Simulation summary

Task: estimate the PBEsol result for the (110) surface of Ni (Fm-3m) (4.9 Å film).
Answer: net moment 0.67 μB per atom

Task: estimate the PBEsol result for VNbO4 (Pmma).
Answer: net moment 0.33 μB per atom

Q: What does optB88-vdW give for intermetallic Fe4ZnGa (C2/m, #12)?
A: The net moment is 1.49 μB per atom.

Task: estimate the r2SCAN+SOC result for intermetallic Ti2Pd2Sn (R-3m, #166).
Answer: net moment 0.42 μB per atom